Computed values

DFT-r2SCAN predicts that t-HfO$_{2}$:La (P42/nmc) with 12.5% La on the cation sublattice and 3.12% charge-compensating V_O on the O sublattice (clamped to the polar phase's (001) plane at +2% biaxial strain, in its own lowest orientation, one quasi-random Hf28La4O62 cell) (remark: the same calculation in r2SCAN+rVV10 missed its lab check; the tetragonal cell is distorted, and is tetragonal only on average) has an average low-frequency dielectric constant at constant strain of 30.3, an out-of-plane static dielectric constant (constant strain, c axis in plane) of 36.1, a lowest principal low-frequency permittivity at constant strain, electronic plus ionic of 22.7, a middle eigenvalue of the static dielectric tensor at fixed strain of 29.1 and a greatest principal value of the static relative permittivity tensor at zero strain change of 39.1.
r2SCAN on HSE06 geometries gives a nearest-neighbor O$_\text{C}$–Al$_\text{C}$ pair in diamond (C) (charge 0, spin 1/2, about Cs symmetry, nucleus: C with 3 C at 1.48 to 1.50 Å, with the most spin) (remark: in a test radical the isotropic part was over 25% off the all-electron value) a ¹³C Fermi contact term a of 194 MHz and a ¹³C anisotropic hyperfine parameter b (A∥ = a + 2b) of 80.4 MHz.
RPBE on r2SCAN geometries gives a Pd$_\text{C}$ center in Ta$_{2}$AlC [P6$_{3}$/mmc] (remark: not checked against measurements) a solution energy of Pd relative to bulk Pd and diamond of 6.80 eV.
DFT-r2SCAN predicts that an In atom (bonded to 5 O; 2.52 Å from the defect) at interstitial H (charge -1; as a hydroxyl; nearest metals In at 2.5 Å, In at 2.5 Å, In at 2.8 Å, In at 3.0 Å and In at 3.3 Å) in amorphous ternary oxide containing indium and gallium in a mole ratio of 3 to 1 (remark: such values missed their lab check, which had only other elements; a learned potential made the glass; it may ionize in a larger cell; metals trap two of the electrons, and in HSE06 such forms are almost never as stable as charge +1; includes a lasting rearrangement of the glass) has a nuclear quadrupole interaction constant C_Q(¹¹⁵In) of 181 MHz and an EFG asymmetry parameter η of 0.79.
PBEsol + Kubo-Greenwood gives randomly distributed Cu_Zr substitutional defects in ZrN [Fm$\bar{3}$m] (2.9 per 100 lattice sites, or 6% of the Zr sites, atoms at rest, averaged over directions) a residual (zero-temperature) resistivity of 15.1 μΩ-cm and a ratio of residual resistivity ρ$_{0}$ to defect content of 5.2 μΩ cm per % of sites.
ωB97X-D3(BJ) gives gaseous ScPhCl2⁻ (doublet, rearranged, anion of: dichloro(phenyl)scandium) a Sc-C distance (min.) of 2.272 Å and a Sc-Cl distance (min.) of 2.407 Å.
HISS predicts that C replacing O, plus added H, near the interface of an amorphous HfO$_{2}$ layer on amorphous InGaZnO$_{4}$ (0.9 Å into the amorphous InGaZnO4 from interface 1) (remark: one site in one model; one charge is only metastable; the glass itself may hold the carrier; includes a wider rearrangement of the stack; an unsure charge correction; the same calculation in HSE06 missed its lab check) has a thermodynamic charge-state transition energy (+5/+4) measured from the valence band top of amorphous InGaZnO$_{4}$ of 4.05 eV and a thermodynamic charge-state transition energy (+3/-1) measured from the valence band top of amorphous InGaZnO$_{4}$ of 4.19 eV.
DFT-r2SCAN gives an O atom (bonded to 1 In, 1 Ga and 1 Zn; 2.58 Å from the defect) at an O vacancy holding one H (charge -1; as H on metal; the missing O was bonded to 1 In and 3 Zn; nearest metals Zn at 1.7 Å, Zn at 1.9 Å, In at 2.0 Å, Zn at 2.1 Å and Zn at 3.3 Å) in amorphous In-Ga-Zn-O (In:Ga:Zn = 3:1:2) (remark: such values missed their lab check; a learned potential made the glass; it may ionize in a larger cell; metals trap two of the electrons, and in HSE06 such forms are almost never as stable as charge +1) an oxygen-17 quadrupolar coupling C_Q of 4.12 MHz and an EFG asymmetry parameter η of 0.48.
DFT-r2SCAN predicts that an In atom (neighbours O at 2.16, 2.20, 2.22, 2.23 and 2.26 Å; H at 2.34 Å; nearest metal Zn at 3.14 Å; 1.89 Å from the defect) at an O vacancy holding one H (charge 0; as H on metal; the missing O was bonded to 1 In, 2 Ga and 1 Zn; nearest metals Ga at 1.8 Å, In at 1.9 Å, Zn at 2.6 Å, Ga at 2.6 Å and In at 3.6 Å) in amorphous In-Ga-Zn-O (In:Ga:Zn = 1:2:1) (remark: a learned potential made the glass; this form is never the stable one in HSE06) has a s-orbital spin population in the atom's PAW sphere of 0.036 electrons, a p-projected spin density integrated over the atomic PAW sphere of 0.034 electrons and a d-orbital spin population in the atom's PAW sphere of 0.012 electrons.
RPBE on rescaled r2SCAN geometries predicts that a Cl$_\text{i}$ center in Ti$_{2}$AlN [P6$_{3}$/mmc] (under 1 bar each of HCl and H2, if no compound forms) (remark: not checked against measurements) has a log10 of the chlorine solubility (atoms per host atom) at 100 °C of -49.8, a log10 of the chlorine solubility (atoms per host atom) at 400 °C of -30.2 and a log10 of the chlorine solubility (atoms per host atom) at 800 °C of -21.0.
RPBE//rev-vdW-DF2 gives the decomposition of surface-bound CH$_{3}$CH$_{2}$I to surface-bound C$_{2}$H$_{5}$ and I on Mo(110) with 4.5 coadsorbed N(CH$_{3}$)$_{2}$ per nm² (1.12 nm² cell) (remark: the layer rearranges into a higher form than its reference, and a lower one may exist; the barrier may be too low, as DFT didn't follow the whole path) a reverse activation energy relative to the separately adsorbed products of 0.79 eV.
r2SCAN+rVV10 gives the reaction Ge-Se + HF → Ge-F + H-Se of one molecule with one Ge-Se bond in GeSe in non-crystalline form (at one 2.4 Å bond picked for a low product, with the attacked Ge bonded to 4 Se, and the leaving Se to 2 Ge at an angle of 94° to the bond, in the product) (remark: a learned potential made the glass) an atoms-in-molecules (AIM) charge on the Ge undergoing attack of 1.37 e, an atoms-in-molecules (AIM) net charge of the leaving selenium of -0.22 e, a Bader charge of the fluorine from the molecule of -0.74 e and a Bader charge on the transferred H atom of 0.01 e.
r2SCAN+rVV10//rev-vdW-DF2 gives the reaction CuI* + H* → Cu* + HI* on Al/Cu-terminated η2-CuAl(001) (axes b < c < a) (remark: this method puts whole depositions too far uphill) a ΔE of reaction with adsorbates at infinite separation of 2.29 eV.
HSE06 on r2SCAN geometries gives an O atom (bonded to 2 In and 1 Zn at 1.99 to 2.18 Å) in amorphous In-Zn oxide (In:Zn = 2:1) (defect-free, quenched sample 8) (remark: such values missed their lab check; a learned potential made the glass) an oxygen-17 quadrupolar coupling C_Q of 3.19 MHz.
DFT-HSE06 predicts that a Co$_\text{Ti}$ center in anatase TiO$_{2}$ (net spin 3 μB at charge +2 and 2 μB at charge +1, in a metastable form at charge +1) (remark: the same atoms are lower as another defect; the spin is unsure; the host also self-traps holes; such energies were too low in their lab check) has a vertical transition energy for radiative hole capture, initial charge state +1 of 0.14 eV and a vertical photoionization energy for hole emission from charge state +2 of 1.68 eV.
r2SCAN ΔSCF gives an In atom (with a share of the trapped electrons; neighbours O at 2.08, 2.10, 2.15 and 2.20 Å; nearest metal In at 2.77 Å; 2.77 Å from the defect) at interstitial H (charge -1; as a hydroxyl; nearest metals Ga at 2.5 Å, In at 2.5 Å, In at 2.7 Å, In at 2.7 Å and In at 2.8 Å) in amorphous In-Ga oxide (In:Ga = 1:1) (remark: not checked against measurements; a learned potential made the glass; it may ionize in a larger cell; metals trap two of the electrons, and in HSE06 such forms are almost never as stable as charge +1; includes a lasting rearrangement of the glass; without the cell's charged background, about 0.2 eV higher per unit of positive charge) an In 3d BE shift vs. mean In BE of the defect-free film of -0.35 eV.